Computed values

When an O atom (in OH; bonded to H, and to 2 Pt of the surface; donating an H bond to O) of reacted H2O2 (split into 2 × OH (on Pt)) on adsorbate-free Pt (111) facet (0.94 nm⁻² coverage) is calculated with r2SCAN ΔSCF on r2SCAN+rVV10 geometries (remark: not checked against measurements; other products may be lower), the O 1s core-level shift relative to O bonded to H and O in gas-phase H₂O₂ (adsorbate-free surface's work function added) is -5.27 eV, the initial-state part of the O 1s shift (relative to O bonded to H and O in gaseous H2O2, after adding the adsorbate-free surface's work function) is 0.11 eV and the final-state (screening) part of the O 1s shift (relative to O bonded to H and O in gaseous H2O2, after adding the adsorbate-free surface's work function) is -5.38 eV.
When Cl on O's site next to interstitial H in Cu2O (Pn-3m) (charge 0, atom: O with 4 Cu at 1.82 to 1.96 Å, 2.0 Å from the defect) is calculated with HSE06 ΔSCF on r2SCAN geometries (remark: such values missed their lab check), the O 1s core-level shift (CLS) referenced to the ideal bulk crystal is -0.48 eV.
We ran LAK ΔSCF on r2SCAN geometries on an O atom (neighbours Ga at 1.85 Å (which has 4 O), Zn at 2.09 Å (5 O), In at 2.10 Å (4 O); 3.0 Å from the defect) at an O vacancy holding one H (charge +1; as H on metal; the missing O was bonded to 3 In and 1 Ga; nearest metals Ga at 1.9 Å, In at 2.3 Å, In at 2.5 Å, In at 2.8 Å and In at 3.5 Å) in a-InGaZnO (In:Ga:Zn = 10:1:1) (remark: not checked against measurements; a learned potential made the glass; without the cell's charged background, about 0.2 eV higher per unit of positive charge) and found that its XPS chemical shift ΔEb of the O 1s level relative to its mean in the defect-free film is 0.65 eV.
When Hf on Al's site next to Y on Al's site in α-Al2O3 (R-3c) (charge +1, atom: O with 2 Al at 1.87 to 1.88 Å, 1 Hf at 2.09 Å and 1 Y at 2.36 Å, 2.1 Å from the defect) is calculated with PBEsol ΔSCF on r2SCAN geometries (remark: such values missed their lab check), the O 1s core-level shift (CLS) referenced to the ideal bulk crystal is 0.15 eV.
When an O atom (neighbours Ga at 1.80 Å (which has 4 O), Ga at 1.84 Å (4 O), Zn at 2.30 Å (3 O); 3.47 Å from the defect) at an O vacancy holding one H (charge -1; as H on metal; the missing O was bonded to 1 Ga and 3 Zn; nearest metals Zn at 1.7 Å, Ga at 1.7 Å, Zn at 1.8 Å, Zn at 2.1 Å and Zn at 3.7 Å) in amorphous Ga-Zn oxide (Ga:Zn = 1:1) is calculated with HSE06 ΔSCF on r2SCAN geometries (remark: not checked against measurements; a learned potential made the glass; it may ionize in a larger cell; metals trap two of the electrons; without the cell's charged background, about 0.2 eV higher per unit of positive charge), the XPS chemical shift ΔEb of the O 1s level relative to its mean in the defect-free film is -0.39 eV.
We ran HSE06 ΔSCF on r2SCAN geometries on an O atom (of a hydroxyl; neighbours Ga at 1.90 Å (which has 4 O), Zn at 2.04 Å (4 O), Zn at 2.26 Å (5 O); H at 1.011 Å; 1.01 Å from the defect) at interstitial H (charge +1; as a hydroxyl; nearest metals Zn at 2.3 Å, Zn at 2.5 Å, Ga at 2.6 Å, Zn at 2.8 Å and Zn at 2.9 Å) in amorphous gallium zinc oxide with an atomic Ga:Zn ratio of 1:2 (remark: a learned potential made the glass; without the cell's charged background, about 0.2 eV higher per unit of positive charge) and found that its XPS chemical shift ΔEb of the O 1s level relative to its mean in the defect-free film is 1.10 eV.
When an O atom (bonded to 2 Ga at 1.82 to 1.97 Å and 1 Al at 1.84 Å; 1.8 Å from the defect's centre; 0.3 Å into the amorphous Al2O3 from the interface) at a Ga dangling bond (backed by two As and one O) (charge +1; 0.9 Å into the GaAs from the interface) in a stack of Al2O3 on Ga-terminated GaAs(001) is calculated with r2SCAN ΔSCF on HSE06 geometries (remark: atoms' shifts narrowly missed their lab check; one small model of the interface), the O 1s core-electron binding energy shift (ΔCEBE), zeroed at the interior average of the amorphous Al₂O₃ film without the defect is -0.45 eV.
We ran HSE06 ΔSCF on r2SCAN geometries on an O atom (neighbours Zn at 2.01 Å (which has 4 O), In at 2.12 Å (5 O), In at 2.15 Å (5 O), Ga at 2.19 Å (4 O); 3.83 Å from the defect) at an O vacancy holding one H (charge -1; as H on metal; the missing O was bonded to 2 In and 1 Zn; nearest metals In at 1.8 Å, In at 1.9 Å, Zn at 2.2 Å, Ga at 2.8 Å and Ga at 3.0 Å) in non-crystalline InGaZnO₄ (remark: not checked against measurements; a learned potential made the glass; the structure isn't a minimum in HSE06; it may ionize in a larger cell; metals trap two of the electrons, and in HSE06 such forms are almost never as stable as charge +1; without the cell's charged background, about 0.2 eV higher per unit of positive charge) and found that its XPS chemical shift ΔEb of the O 1s level relative to its mean in the defect-free film is -0.22 eV.